Simulation summary

DFT-r2SCAN run on tetragonal AlMnIr₂ (#123), 193Ir Mössbauer spectrum finished: quadrupole splitting (Ir) = 0.47 mm/s, field gradient Vzz (Ir) = 3.05 ×10²¹ V/m², field gradient's asymmetry (Ir) = 0.04
DFT-r2SCAN run on orthorhombic Zn₂AuAg₄ (#55), 197Au Mössbauer spectrum finished: quadrupole splitting (Au) = 1.12 mm/s, field gradient Vzz (Au) = 10.5 ×10²¹ V/m², field gradient's asymmetry (Au) = 0.11
DFT-r2SCAN run on cubic Au₄YCa₃ (#229), 197Au Mössbauer spectrum finished: quadrupole splitting (Au) = -0.74 mm/s, field gradient Vzz (Au) = -6.95 ×10²¹ V/m², field gradient's asymmetry (Au) = 0.00
DFT-r2SCAN run on orthorhombic AuPd₂ZnO₆ (#65), 197Au Mössbauer spectrum finished: quadrupole splitting (Au) = 3.61 mm/s, field gradient Vzz (Au) = 33.7 ×10²¹ V/m², field gradient's asymmetry (Au) = 0.26
DFT-r2SCAN run on tetragonal IrLaCaSr₂ (#123), 193Ir Mössbauer spectrum finished: quadrupole splitting (Ir) = 3.17 mm/s, field gradient Vzz (Ir) = 20.6 ×10²¹ V/m², field gradient's asymmetry (Ir) = 0.00
DFT-r2SCAN run on tetragonal Ga₇AuSr₂ (#99), 197Au Mössbauer spectrum finished: quadrupole splitting (Au) = -1.46 mm/s, field gradient Vzz (Au) = -13.7 ×10²¹ V/m², field gradient's asymmetry (Au) = 0.00
DFT-r2SCAN run on orthorhombic Au₂Pd₃Ba₃ (#63), 197Au Mössbauer spectrum finished: quadrupole splitting (Au) = 3.34 mm/s, field gradient Vzz (Au) = 31.5 ×10²¹ V/m², field gradient's asymmetry (Au) = 0.12
DFT-r2SCAN run on orthorhombic AuSc₄CSb (#63), 197Au Mössbauer spectrum finished: quadrupole splitting (Au) = 4.16 mm/s, field gradient Vzz (Au) = 38.3 ×10²¹ V/m², field gradient's asymmetry (Au) = 0.39
DFT-r2SCAN run on hexagonal Sn₅Ir₆B₂ (#189), 193Ir Mössbauer spectrum finished: quadrupole splitting (Ir) = -2.33 mm/s, field gradient Vzz (Ir) = -13.3 ×10²¹ V/m², field gradient's asymmetry (Ir) = 0.93
DFT-r2SCAN run on Ir2InSi2 (I4/mmm), 193Ir Mössbauer spectrum finished: quadrupole splitting (Ir) = -3.81 mm/s, field gradient Vzz (Ir) = -24.7 ×10²¹ V/m², field gradient's asymmetry (Ir) = 0.00
DFT-r2SCAN run on tetragonal Ir₂RhNb₃ (#123), 193Ir Mössbauer spectrum finished: quadrupole splitting (Ir) = 0.84 mm/s, field gradient Vzz (Ir) = 5.44 ×10²¹ V/m², field gradient's asymmetry (Ir) = 0.00
r2SCAN+rVV10 run on AuI (Cmme), 197Au Mössbauer spectrum finished: quadrupole splitting (Au) = -2.79 mm/s, field gradient Vzz (Au) = -26.3 ×10²¹ V/m², field gradient's asymmetry (Au) = 0.10
DFT-r2SCAN run on La6RuAu2O (P21/c), 197Au Mössbauer spectrum finished: quadrupole splitting (Au) = -1.79 mm/s, field gradient Vzz (Au) = -15.5 ×10²¹ V/m², field gradient's asymmetry (Au) = 0.74
DFT-r2SCAN run on monoclinic Pt₂Pd₂IrFe₂ (#12), 193Ir Mössbauer spectrum finished: quadrupole splitting (Ir) = -0.45 mm/s, field gradient Vzz (Ir) = -2.76 ×10²¹ V/m², field gradient's asymmetry (Ir) = 0.65
DFT-r2SCAN run on Pd6AuSn (C2/m), 197Au Mössbauer spectrum finished: quadrupole splitting (Au) = -0.06 mm/s, field gradient Vzz (Au) = -0.53 ×10²¹ V/m², field gradient's asymmetry (Au) = 0.56
r2SCAN+rVV10 run on AuPI3 (P-1), 197Au Mössbauer spectrum finished: quadrupole splitting (Au) = 2.12 mm/s, field gradient Vzz (Au) = 19.4 ×10²¹ V/m², field gradient's asymmetry (Au) = 0.44
r2SCAN+rVV10 run on orthorhombic AuY₃Te₂ (#70), 197Au Mössbauer spectrum finished: quadrupole splitting (Au) = -0.63 mm/s, field gradient Vzz (Au) = -5.71 ×10²¹ V/m², field gradient's asymmetry (Au) = 0.46
DFT-r2SCAN run on tetragonal AlAuZr₆ (#123), 197Au Mössbauer spectrum finished: quadrupole splitting (Au) = 0.11 mm/s, field gradient Vzz (Au) = 1.02 ×10²¹ V/m², field gradient's asymmetry (Au) = 0.00
DFT-r2SCAN run on orthorhombic Al₂AuZr (#63), 197Au Mössbauer spectrum finished: quadrupole splitting (Au) = 2.42 mm/s, field gradient Vzz (Au) = 20.9 ×10²¹ V/m², field gradient's asymmetry (Au) = 0.76
r2SCAN+rVV10 run on monoclinic AuTeBr (#14), 197Au Mössbauer spectrum finished: quadrupole splitting (Au) = 1.96 mm/s, field gradient Vzz (Au) = 18.2 ×10²¹ V/m², field gradient's asymmetry (Au) = 0.29
DFT-r2SCAN run on tetragonal SnIr₂Si₂ (#139), 193Ir Mössbauer spectrum finished: quadrupole splitting (Ir) = -2.63 mm/s, field gradient Vzz (Ir) = -17.0 ×10²¹ V/m², field gradient's asymmetry (Ir) = 0.00
DFT-r2SCAN run on orthorhombic Ir₂Ru₃W₃ (#47), 193Ir Mössbauer spectrum finished: quadrupole splitting (Ir) = 0.13 mm/s, field gradient Vzz (Ir) = 0.85 ×10²¹ V/m², field gradient's asymmetry (Ir) = 0.36
DFT-r2SCAN run on monoclinic Zn₃CuIr (#12), 193Ir Mössbauer spectrum finished: quadrupole splitting (Ir) = -0.35 mm/s, field gradient Vzz (Ir) = -2.15 ×10²¹ V/m², field gradient's asymmetry (Ir) = 0.62
DFT-r2SCAN run on orthorhombic IrTmGe (#62), 193Ir Mössbauer spectrum finished: quadrupole splitting (Ir) = 2.49 mm/s, field gradient Vzz (Ir) = 14.0 ×10²¹ V/m², field gradient's asymmetry (Ir) = 1
DFT-r2SCAN run on orthorhombic IrZrSc₂ (#63), 193Ir Mössbauer spectrum finished: quadrupole splitting (Ir) = 4.88 mm/s, field gradient Vzz (Ir) = 31.6 ×10²¹ V/m², field gradient's asymmetry (Ir) = 0.06
DFT-r2SCAN run on tetragonal GaIrRh₆ (#123), 193Ir Mössbauer spectrum finished: quadrupole splitting (Ir) = -0.05 mm/s
DFT-r2SCAN run on monoclinic IrSc₂Si₃ (#8), 193Ir Mössbauer spectrum finished: quadrupole splitting (Ir) = -1.74 mm/s, field gradient Vzz (Ir) = -10.2 ×10²¹ V/m², field gradient's asymmetry (Ir) = 0.84
DFT-r2SCAN run on tetragonal Ga₂IrRuY (#119), 193Ir Mössbauer spectrum finished: quadrupole splitting (Ir) = 4.12 mm/s, field gradient Vzz (Ir) = 26.7 ×10²¹ V/m², field gradient's asymmetry (Ir) = 0.00
r2SCAN+rVV10 run on Fr5AuO2Te (P4/mmm), 197Au Mössbauer spectrum finished: quadrupole splitting (Au) = -6.50 mm/s, field gradient Vzz (Au) = -61.3 ×10²¹ V/m², field gradient's asymmetry (Au) = 0.00
DFT-r2SCAN run on tetragonal Zn₂Ir₂Co₂TaTi (#115), 193Ir Mössbauer spectrum finished: quadrupole splitting (Ir) = 0.19 mm/s, field gradient Vzz (Ir) = 1.08 ×10²¹ V/m², field gradient's asymmetry (Ir) = 0.83
DFT-r2SCAN run on NbPd14Au (P4/mmm), 197Au Mössbauer spectrum finished: quadrupole splitting (Au) = 0.35 mm/s, field gradient Vzz (Au) = 3.26 ×10²¹ V/m², field gradient's asymmetry (Au) = 0.00
DFT-r2SCAN run on tetragonal InAu₂Ca₃ (#123), 197Au Mössbauer spectrum finished: quadrupole splitting (Au) = -0.02 mm/s